Compound; Space group; Method; Result
HgGa₂GeAs₄; I4̄2m, tetragonal; r2SCAN+rVV10; "calculated density 6.24 g/cc; energy above the convex hull of competing phases 38 meV per atom; cohesive energy 3.09 eV per atom"
NbCuSi₂; P4/nmm, tetragonal; r2SCAN; "calculated density 6.32 g/cc; energy above the convex hull of competing phases -34 meV per atom; cohesive energy 5.37 eV per atom; N(EF) 0.15 per eV per atom"
BaIn; Cmcm, orthorhombic; rev-vdW-DF2; "calculated density 5.32 g/cc; energy above the convex hull of competing phases 51 meV per atom; N(EF) 0.72 per eV per atom"
Li₅Ti₂V₃O₁₀; P1̄, triclinic; r2SCAN+U; "calculated density 4.07 g/cc; energy above the convex hull of competing phases 3 meV per atom"